Calculated properties

PET-MAD-S 1.6+D3(BJ) (machine-learned potential) gives rhombohedral Al1 B1 N2 [#160] (ε_[0001] = +0.5%, uniaxial) an average volume per atom of 8.1 Å3/atom.